Computed values

## La-Rh-Ga compound LaRhGa (P6₃/mmc), (112̄0) slab, slab thickness = 8.7 Å
hybrid DFT (HSE06) results
average DOS within approximately ±0.2 eV of the Fermi level: 0.567 states/eV per atom

## Pt-Ag compound Pt₃Ag₂ (R3̄m), (101̄1) slab, slab thickness = 9.6 Å
r²SCAN+SOC results
average DOS within approximately ±0.2 eV of the Fermi level: 0.866 states/eV per atom

## Co2PtNi (I4/mmm), (100) surface, 7.2 Å film
hybrid DFT (HSE06) results
average DOS within approximately ±0.2 eV of the Fermi level: 0.268 states/eV per atom
spin polarization around the Fermi energy: -24.80 %
largest local magnetic moment (spin contribution): 2.306 μ_B

## zirconium germanide (Zr₂Ge) (P4/nmm), (100) slab, slab thickness = 9.8 Å
DFT-LDA results
average DOS within approximately ±0.2 eV of the Fermi level: 1.184 states/eV per atom

## Ru2Co2CuAl5 (P4/mmm), (110) surface, 8.4 Å film
hybrid DFT (HSE06) results
remark: doubtful
average DOS within approximately ±0.2 eV of the Fermi level: 0.363 states/eV per atom

## iridium zinc germanide (Ir₆Zn₅Ge) (Cmmm), (010) slab, slab thickness = 19.1 Å
HSEsol results
average DOS within approximately ±0.2 eV of the Fermi level: 0.244 states/eV per atom

## (001)-oriented Sc₂SbS surface (Pnma), slab thickness = 19.6 Å
vdW-DF-cx results
average DOS within approximately ±0.2 eV of the Fermi level: 0.651 states/eV per atom

## nickel germanide (Ni₅Ge) (Cmmm), (010) slab, slab thickness = 20.7 Å
DFT (PBEsol) results
average DOS within approximately ±0.2 eV of the Fermi level: 1.240 states/eV per atom
spin polarization around the Fermi energy: -33.69 %
largest local magnetic moment (spin contribution): 0.268 μ_B

## Ca-Y-Au-Sn compound CaYAuSn (F4̄3m), (110) slab, slab thickness = 7.8 Å
DFT (r2SCAN) results
remark: doubtful
average DOS within approximately ±0.2 eV of the Fermi level: 0.329 states/eV per atom

## Au-Cu compound Au₃Cu (Pmmn)
DFT (r2SCAN) results
average DOS within approximately ±0.2 eV of the Fermi level: 0.288 states/eV per atom

## Mn-Fe compound MnFe₂ (Fmmm), (001) slab, slab thickness = 17.9 Å
DFT-LDA results
average DOS within approximately ±0.2 eV of the Fermi level: 1.271 states/eV per atom
spin polarization around the Fermi energy: 34.17 %
largest local magnetic moment (spin contribution): 2.202 μ_B

## Zr-Au compound ZrAu₂ (I4/mmm), (110) slab, slab thickness = 10.0 Å
DFT-LDA results
average DOS within approximately ±0.2 eV of the Fermi level: 0.514 states/eV per atom